Computed values

| compound | space group | system | theory | result |
|---|---|---|---|---|
| MgZn2CdSSeTe2 | P1, no. 1 | - | MN15 | calculated bandgap 3.2 eV |
| cubic Laves phase TiCo2 | - | Sn-for-Co substitution, 1 out of 16 | r2SCAN-L | density of states N(E) averaged over approximately E_F ± 0.4 eV 1.411 states/eV per atom |